First-principles data

According to r2SCAN, a substrate-free layer, 2.9 nm thick, parallel to the (100) plane of AuAl₂ (Fm-3m) (19 atomic planes, both outermost planes Al, [011] transport at 300 K, from projections onto atom-centered spheres) has a share of the ballistic conductance carried by surface states (over 75% of their weight within 5 Å of the surface) of 15 %.